Simulation summary

We ran DFT (r2SCAN) on Tl₂Ba₃I₈ in #5 and found that its ε_elec from r2SCAN is 4.32.
When NaMgAl(CN₂)F₄ in #62 is calculated with DFT (r2SCAN), the ε_elec from r2SCAN is 2.32.